DFT results

Crystal & Theory & Remark & Work function before O2 arrives [eV] \\
\hline
O$_2$ on an Ir(111)-supported Rh monolayer with no preadsorbed species & the mean of r²SCAN and BEEF-vdW & may be unconverged & 5.17 \\